With r²SCAN ΔSCF on r²SCAN+rVV10 geometries, we obtain for a C atom (in C2H6Si; bonded to 3 H and Si) of the adsorbed product of the step SiMe3* → SiMe2* + Me* (earlier: SiMe3(NMe2) dissociates at its bond to NMe2) on bare Ru(0001) (coverage 0.99 per nm²) (remark: its lab check passed, but had no case like this; the product may have lower forms) a C 1s core-electron binding energy (CEBE) from EF on a scale anchored to one measured line of 283.90 eV.
With HSE06 ΔSCF on r²SCAN+rVV10 geometries, we obtain for a C atom (in C8H18MoN2; bonded to N and 3 C; one of 2 alike) of the adsorbed product of the step O-Mo(NtBu)2(NMe2)* + H → O-Mo(NtBu)2* + HNMe2 (earlier: Mo(NtBu)2(NMe2)2 binds at O-H and loses NMe2 as HNMe2) on OH-terminated α-cristobalite SiO2(101) bearing 4.9 single Si–OH groups per square nanometer (coverage 0.61 per nm²) (remark: its lab check passed, but had no case like this; the product may have lower forms) a BE(C 1s) relative to E_vac of the surface prior to adsorption (single-line experimental calibration) of 291.22 eV.
Calculations on a C atom (in C5H9O2; bonded to 2 O and C) of reacted tBuCOOH (split into C5H9O2 (on Ti) and H (on Ti)) on bare (100) face of TiN (coverage 0.86 per nm²) with r²SCAN ΔSCF on r²SCAN+rVV10 geometries (remark: its lab check passed, but had no case like this; other products may be lower) yield a C 1s core-electron binding energy (CEBE) from EF on a scale anchored to one measured line of 287.47 eV.
Calculations on a C atom (bonded to H and 2 C; one of 2 alike) of intact adsorbed thiophene on (110) surface of molybdenum with a 2×1 superstructure of oxygen in threefold hollows at half-monolayer coverage (coverage 0.89 per nm²) with r²SCAN ΔSCF on r²SCAN+rVV10 geometries (remark: its lab check passed, but had no case like this) yield a C 1s core-electron binding energy (CEBE) from EF on a scale anchored to one measured line of 284.49 eV.